{"formula": "AsNiZn", "sg": "P4/nmm", "xc": "SevenNet-l3i5 (machine-learned potential)", "softest optical mode frequency at q = 0 (negative if unstable) [cm^-1]": 38.67}